Calculated properties

Co7Rh3 [Amm2] was studied in GAM, where its net magnetic moment equals 1.5 μB/atom. Within TASK, VTaTi2O8 [Imm2] is found to have a net magnetic moment of 0.2 μB/atom. Within r2SCAN+rVV10, Ni2PtCo2 [R-3m] is found to have a net magnetic moment of 1.1 μB/atom. A (110) slab of CoFe2Mn [Pmm2] (7.9 Å thick layer) was studied in HSE06, where its net magnetic moment equals 2.9 μB/atom. Within r2SCAN, a (111) slab of Tl3Eu [Pm-3m] (8.2 Å thick layer) is found to have a net magnetic moment of 1.8 μB/atom. A (100) slab of ZnAuFe [P4/nmm] (11.8 Å thick layer) was studied in HSE06, where its net magnetic moment equals 1.0 μB/atom. Pt2VS4Te2 [C2/m] was studied in HSE06+D3(BJ), where its net magnetic moment equals 0.2 μB/atom. Cu5Co2 [Immm] was studied in MS0, where its net magnetic moment equals 0.5 μB/atom. Within HSE06, a (110) slab of Cu2CoRu [P4/mmm] (8.8 Å thick layer) is found to have a net magnetic moment of 0.9 μB/atom. Within rVV10, a 2D sheet of CrSeI [P21/m] (layer count 2) is found to have a net magnetic moment of 1.0 μB/atom. A (010) slab of Ni3PdPtFe5 [Amm2] (7.2 Å thick layer) was studied in PBEsol, where its net magnetic moment equals 1.7 μB/atom. Co3Cr [Pm-3m] was studied in PBEsol, where its net magnetic moment equals 0.1 μB/atom. Within HSEsol, a (100) slab of FeSrB [P4/nmm] (9.2 Å thick layer) is found to have a net magnetic moment of 0.6 μB/atom. AgCo2 [P-3m1] was studied in r2SCAN, where its net magnetic moment equals 1.2 μB/atom. Zr2V3IrGa2 [Imm2] was studied in r2SCAN (remark: doubtful), where its net magnetic moment equals 0.1 μB/atom. A (101) slab of Co4LaCaAs4 [P4/mmm] (14.8 Å thick layer) was studied in PBEsol, where its net magnetic moment equals 0.2 μB/atom. Within BEEF-vdW, Ti5Mn4Ru [P4/mmm] is found to have a net magnetic moment of 0.1 μB/atom. Within PBEsol, Ni9Y2Mg [R3m] is found to have a net magnetic moment of 0.1 μB/atom. Within PBEsol, the (100) surface of Pt5Ni4 [C2/m] (8.0 Å film) is found to have a net magnetic moment of 0.5 μB/atom. Within LAK, CdI2-type vanadium(II) bromide (remark: not the ground state) is found to have a net magnetic moment of 1.0 μB/atom. Within PBEsol+SOC, CoMgLiNaF6 [R3] is found to have a net magnetic moment of 0.3 μB/atom. A (0001) slab of Pt3MnSb8 [R-3] (7.4 Å thick layer) was studied in HSE06 (remark: not the ground state), where its net magnetic moment equals 0.2 μB/atom. A (100) slab of Pd8Cr [I4/mmm] (12.3 Å thick layer) was studied in PBEsol (remark: not the ground state), where its net magnetic moment equals 0.3 μB/atom. MoKCs2Br3Cl3 [Fmm2] was studied in HSE06, where its net magnetic moment equals 0.3 μB/atom. Within r2SCAN, a (100) slab of FeCd4OSe4 [I-4] (13.6 Å thick layer) is found to have a net magnetic moment of 0.4 μB/atom. InZn3Co8Mn4 [Pm-3m] was studied in PBEsol, where its net magnetic moment equals 0.9 μB/atom. A (100) slab of Ni2FeNb [I4/mmm] (9.0 Å thick layer) was studied in HSEsol, where its net magnetic moment equals 0.6 μB/atom. ReAgKBr5Cl [P1] was studied in HSE06, where its net magnetic moment equals 0.3 μB/atom. Within r2SCAN, Nd2LiO3H [Immm] is found to have a net magnetic moment of 0.9 μB/atom. A (010) slab of FeSr2BaO5 [Immm] (8.8 Å thick layer) was studied in HSE06, where its net magnetic moment equals 0.4 μB/atom. A (11-20) slab of CoIrLaO6 [P312] (5.0 Å thick layer) was studied in HSE06, where its net magnetic moment equals 0.3 μB/atom. A (100) slab of FeCaPN [P4/nmm] (3.6 Å thick layer) was studied in vdW-DF-cx, where its net magnetic moment equals 0.4 μB/atom.